Simulation summary

Ba₂LaRh (101) surface (P4/nmm), 12.0 Å film by HSE12s => work function 2.39 eV
HfTi₂C₂N (110) surface (I4mm), 6.6 Å film by PBEsol => work function 3.62 eV